Simulation summary

Compound, Space group, Case, Method, Result
Cu2AgSr, "R-3m, no. 166", -, PBEsol, DOS near E_F (about ±0.2 eV) 0.399 states/eV per atom; mean carrier speed at the Fermi energy 7.121 10⁵ m/s; G_H 21.01 GPa; E_VRH 56.07 GPa; C11 123.8 GPa; C12 71.70 GPa
Cs2SeF2Br2Cl2, "Fmmm, no. 69", -, PBEsol, ΔH_f -1.5 eV per atom
PdCo2Y3, "P4/mmm, no. 123", -, PBEsol+SOC, DOS near E_F (about ±0.4 eV) 0.651 states/eV per atom; max. atomic spin moment m_s 0.880 Bohr magnetons; largest orbital moment magnitude on any atom 0.057 Bohr magnetons
Sb2CrO2Te3, I4/mmm, on the lattice of Sb2CrO2Se3, PBEsol, softest optical mode frequency at q = 0 (negative if unstable) 21.99 cm⁻¹
Zr3VP4, P3m1, -, PET-OMat-S (machine-learned potential), incompressibility 138 GPa
ordered WSi0.25Ge1.75, "Imm2, no. 44", -, BLYP, DOS near E_F (about ±0.4 eV) 0.255 states/eV per atom
ordered Ge0.875Si0.125, "P-43m, no. 215", -, HSEsol, calculated E_gap 0.8 eV
AlInPAs, "P-4m2, no. 115", -, HSE06, calculated min. direct gap 1.812 eV